First-principles data

Task: estimate the GGA-PBEsol result for monoclinic ordered NbAl0.5Ga0.5 (space group No. 13).
Answer: electronic density of states near the Fermi level (within about 0.4 eV) 0.356 states/eV per atom

Task: estimate the DFT-LDA result for tetragonal MgSc2TiO (space group No. 123).
Answer: electronic density of states near the Fermi level (within about 0.2 eV) 0.755 states/eV per atom

Task: estimate the WC result for monoclinic ordered RuAs1.5P0.5 (space group No. 6) (+2.4% biaxial strain in the (001) plane).
Answer: theoretical bandgap 0.28 eV

Q: What does vdW-DF2 give for MnFe2CoNi (space group Fmm2) (+1% uniaxial strain along [010])?
A: The magnetization M is 1.39 μB/atom.

Task: estimate the AM05 result for orthorhombic Au6AgAl2 (space group No. 69) (remark: doubtful: it includes the strain energy of another functional's geometry).
Answer: formation energy from the elements -0.24 eV/atom

Q: What does rev-vdW-DF2 give for trigonal TiPt2S2Se4 (space group No. 164) (+1% biaxial strain in the (0001) plane)?
A: The V/N is 20.7 Å^3/atom.

Task: estimate the PET-MAD-S 1.6 (machine-learned potential) result for BaLaAlS4 (space group P21/m) (remark: without LO-TO splitting).
Answer: ω_max(Γ) 471 cm^-1

Task: estimate the GGA-PBEsol result for inverse Heusler Mn2CoAl (remark: doubtful).
Answer: largest local spin magnetic moment μ_spin 2.420 μ_B

Task: estimate the GGA-PBEsol result for rhombohedral IrRhNi2Al4 (space group No. 166).
Answer: wavenumber of the lowest-lying optical phonon at the Brillouin zone centre (negative if imaginary) 94.74 cm^-1

Task: estimate the HSE result for cubic Rb2CoF6 (space group No. 225) (on the lattice of Cs2CoF6).
Answer: largest local spin magnetic moment μ_spin 1.012 μ_B

Q: What does DFT-LDA give for cubic LiLuNiSn (space group No. 216)?
A: The electron effective mass is 0.72 m_e.

Q: What does HSE06+D3(BJ) give for C7H5Br2NO2 (space group P-1) (-1% uniaxial strain along [001])?
A: The theoretical bandgap is 3.69 eV.

Task: estimate the PET-OMat-S (machine-learned potential) result for rhombohedral FeCuBi2O6 (space group No. 146) (remark: not the ground state).
Answer: wavenumber of the lowest-lying optical phonon at the Brillouin zone centre (negative if imaginary) 92.46 cm^-1

Q: What does GGA-PBEsol give for hexagonal Sc6RuTe2 (space group No. 189) (-1.5% uniaxial strain along [1-100]) (remark: doubtful: the cells may differ in a second way, such as a distortion that only some of them made, so their differences needn't come from the stated change)?
A: The electronic density of states near the Fermi level (within about 0.2 eV) is 1.006 states/eV per atom.

Q: What does PBEsol+D3(BJ)-ATM give for orthorhombic Ce2O2Cl5 (space group No. 65)?
A: The V/N is 25.4 Å^3/atom.

Q: What does r²SCAN give for monoclinic Mo5Ni (space group No. 12)?
A: The electronic density of states near the Fermi level (within about 0.2 eV) is 0.792 states/eV per atom.

Task: estimate the MACE-MPA-0 (machine-learned potential) result for monoclinic Ti3Al7 (space group No. 12).
Answer: V/N 15.7 Å^3/atom

Task: estimate the GGA-PBEsol result for NaScAg2Cl6 (space group R3) (at 1.5 GPa).
Answer: theoretical minimum direct band gap 2.530 eV

Task: estimate the r²SCAN result for wolframite-type MnMoO4 (space group P2/c) (-2.25% biaxial strain in the (001) plane).
Answer: magnetization M 0.83 μB/atom

Q: What does vdW-DF2 give for orthorhombic InGa3N2As2 (space group No. 35)?
A: The electronic density of states near the Fermi level (within about 0.2 eV) is 0.164 states/eV per atom.

Q: What does r2SCAN+D3(BJ) give for hexagonal RuN3O3Br (space group No. 186) (on the lattice of FeN3O3Br)?
A: The theoretical bandgap is 1.22 eV.

Q: What does GGA-PBEsol give for Au2PSe (space group R-3m)?
A: The unit cell dimension a is 3.711 Å, the cell parameter along the c axis is 18.29 Å, the crystallographic density D_x is 11.51 g/cm^3 and the mean distance to the closest neighbouring atom is 2.592 Å.

Task: estimate the HSE result for RbAg3Cl6 (space group Cmmm).
Answer: electronic density of states near the Fermi level (within about 0.2 eV) 0.156 states/eV per atom

Q: What does revTPSS give for trigonal Y2Pt3PdAl2 (space group No. 156) (remark: doubtful: it includes the strain energy of another functional's geometry)?
A: The formation energy from the elements is -1.07 eV/atom.